According to r2SCAN+rVV10, Bi4Po2O9Br2 [P4mm] has a volume of 17.0 Å³/atom.
According to r2SCAN+rVV10, LuSeAt [Pmmn] has a volume of 34.9 Å³/atom.
According to DFT-r2SCAN, Sr3Ga4Ge4 [C2/m] has a volume of 23.6 Å³/atom.
At the DFT-r2SCAN level, MnGaPa2O8 [C2/m] shows a volume of 12.9 Å³/atom.
According to DFT-r2SCAN, LaTl2Sn [P4/mmm] has a volume of 28.5 Å³/atom.
According to DFT-r2SCAN, V2CoPt [P4/mmm] has a volume of 12.9 Å³/atom.
According to DFT-r2SCAN, LiDySn [P63mc] has a volume of 23.0 Å³/atom.
At the r2SCAN+U level, TlCdVF6 [Imma] shows a volume of 15.4 Å³/atom.
At the DFT-r2SCAN level, LiFeVSe3 [P21/m] shows a volume of 19.3 Å³/atom.
According to r2SCAN+rVV10, Li4Ba2TlBi3 [P-4m2] has a volume of 27.9 Å³/atom.
According to r2SCAN+rVV10, CsGe2Cl5 [I4/mcm] has a volume of 28.7 Å³/atom.
At the DFT-r2SCAN level, Mn5NiPd6 [Immm] shows a volume of 14.4 Å³/atom.